DFT results

According to ωB97M-V//ωB97X-D3(BJ), the gas-phase ion-pair formation e⁻ + RuMeF3 → RuF3⁻ + CH3⁺ + e⁻ (remark: not checked against measurements; a ground state's spin is unsure) has a thermochemical reaction threshold ΔE(0 K) of 8.77 eV. At the CCSD(T)//ωB97X-D3(BJ) level, F⁺ fragment ion production via e⁻ + MnF2 → MnF + F⁺ + 2e⁻ in the gas phase (remark: not checked against measurements) shows a thermochemical reaction threshold ΔE(0 K) of 22.92 eV. At the B2GP-PLYP-D3(BJ)//ωB97X-D3(BJ) level, MoBr4⁻ formation by electron attachment to gas-phase MoClBr4 with loss of a neutral chlorine atom (remark: not checked against measurements) shows a thermochemical reaction threshold ΔE(0 K) of -0.62 eV. According to PBE0-D3(BJ)//ωB97X-D3(BJ), the gas-phase ion-pair formation e⁻ + AlH2(nPr) → AlH(nPr)⁺ + H⁻ + e⁻ (remark: not checked against measurements) has a thermochemical reaction threshold ΔE(0 K) of 9.06 eV. According to r2SCAN-D4//ωB97X-D3(BJ), the gas-phase dissociative electron attachment e⁻ + SiF3(NH3) → SiF2(NH3) + F⁻ (remark: not checked against measurements) has a thermochemical reaction threshold ΔE(0 K) of 1.27 eV. At the PBE0-D3(BJ)//ωB97X-D3(BJ) level, the gas-phase ion-pair formation e⁻ + InH2(NMe2) → InH2⁺ + NMe2⁻ + e⁻ (remark: not checked against measurements) shows a thermochemical reaction threshold ΔE(0 K) of 8.87 eV. At the r2SCAN-D4//ωB97X-D3(BJ) level, the ionizing collision of an electron with a free OsBr molecule yielding Os + Br⁺ + 2e (remark: not checked against measurements; includes a large, rough spin-orbit shift) shows a thermochemical reaction threshold ΔE(0 K) of 15.22 eV. At the ωB97M-V//ωB97X-D3(BJ) level, the gas-phase dissociative electron attachment e⁻ + SbOCl → SbCl + O⁻ (remark: not checked against measurements) shows a thermochemical reaction threshold ΔE(0 K) of 2.87 eV. According to PBE0-D3(BJ)//ωB97X-D3(BJ), the gas-phase ion-pair formation e⁻ + Rh(MeCp) → Rh⁺ + MeCp⁻ + e⁻ (remark: not checked against measurements; an atom's spin-orbit lowering may be too small) has a thermochemical reaction threshold ΔE(0 K) of 8.95 eV. At the PBE0-D3(BJ)//ωB97X-D3(BJ) level, the gas-phase dissociative electron attachment e⁻ + P(CF3)3 → P(CF3)2⁻ + CF3 (remark: not checked against measurements) shows a thermochemical reaction threshold ΔE(0 K) of 0.10 eV. According to PBE0-D3(BJ)//ωB97X-D3(BJ), the gas-phase dissociative electron attachment e⁻ + Hnacnac → CH3NHC(CH2)CHC(CH3)NCH3⁻ + H (parent molecule: N,N'-dimethyl-2,4-pentanediimine (enamine)) (remark: not checked against measurements) has a thermochemical reaction threshold ΔE(0 K) of 2.39 eV. According to B2GP-PLYP-D3(BJ)//ωB97X-D3(BJ), F⁺ fragment ion production via e⁻ + GeH3F → GeH3 + F⁺ + 2e⁻ in the gas phase (remark: not checked against measurements) has a thermochemical reaction threshold ΔE(0 K) of 22.73 eV. At the PBE0-D3(BJ)//ωB97X-D3(BJ) level, NbOBr⁻ formation by electron attachment to gas-phase NbOBr2 with loss of a neutral bromine atom (remark: not checked against measurements) shows a thermochemical reaction threshold ΔE(0 K) of 2.40 eV. According to r2SCAN-D4//ωB97X-D3(BJ), the ionizing collision of an electron with a free SbO molecule yielding Sb + O⁺ + 2e (remark: not checked against measurements) has a thermochemical reaction threshold ΔE(0 K) of 17.94 eV. At the B2GP-PLYP-D3(BJ)//ωB97X-D3(BJ) level, the gas-phase dissociative electron attachment e⁻ + HfCpCl3 → HfCl3⁻ + Cp (remark: not checked against measurements) shows a thermochemical reaction threshold ΔE(0 K) of 3.36 eV. At the B2GP-PLYP-D3(BJ)//ωB97X-D3(BJ) level, the gas-phase ion-pair formation e⁻ + TiCl3(NEt2) → TiCl3⁻ + NEt2⁺ (rearranged) + e⁻ (remark: not checked against measurements) shows a thermochemical reaction threshold ΔE(0 K) of 6.50 eV. At the PBE0-D3(BJ)//ωB97X-D3(BJ) level, the gas-phase dissociative electron attachment e⁻ + Ru(CO)4(thf) → Ru(CO)3(thf)⁻ + CO (thf: tetrahydrofuran) (remark: not checked against measurements) shows a thermochemical reaction threshold ΔE(0 K) of 0.38 eV. At the r2SCAN-D4//ωB97X-D3(BJ) level, the gas-phase dissociative ionization e⁻ + HfS → Hf + S⁺ + 2 e⁻ (remark: not checked against measurements; includes a large, rough spin-orbit shift; an atom's spin-orbit lowering may be too small) shows a thermochemical reaction threshold ΔE(0 K) of 16.22 eV. At the ωB97M-V//ωB97X-D3(BJ) level, the gas-phase dissociative ionization e⁻ + YMeCl2 → YCl2 + CH3⁺ + 2 e⁻ (remark: not checked against measurements) shows a thermochemical reaction threshold ΔE(0 K) of 12.70 eV. At the B2GP-PLYP-D3(BJ)//ωB97X-D3(BJ) level, O⁺ fragment ion production via e⁻ + WOBr4 → WBr4 + O⁺ + 2e⁻ in the gas phase (remark: not checked against measurements) shows a thermochemical reaction threshold ΔE(0 K) of 19.86 eV. According to ωB97M-V//ωB97X-D3(BJ), the gas-phase ion-pair formation e⁻ + SiF2(NHtBu) → SiF(NHtBu)⁺ + F⁻ + e⁻ (remark: not checked against measurements) has a thermochemical reaction threshold ΔE(0 K) of 9.77 eV. According to B2GP-PLYP-D3(BJ)//ωB97X-D3(BJ), dissociative electron capture by gaseous TaH5 to give TaH4 + H⁻ (remark: not checked against measurements) has a thermochemical reaction threshold ΔE(0 K) of 2.10 eV. At the B2GP-PLYP-D3(BJ)//ωB97X-D3(BJ) level, the gas-phase ion-pair formation e⁻ + Ta(NtBu)(NEtMe) → Ta(NtBu)⁻ + NEtMe⁺ (rearranged) + e⁻ (remark: not checked against measurements; spin-contaminated) shows a thermochemical reaction threshold ΔE(0 K) of 8.81 eV. According to ωB97M-V//ωB97X-D3(BJ), the reaction CFCl2Br(g) + e⁻ → CFCl2⁺(g) + Br⁻(g) + e⁻ (remark: not checked against measurements) has a thermochemical reaction threshold ΔE(0 K) of 7.35 eV.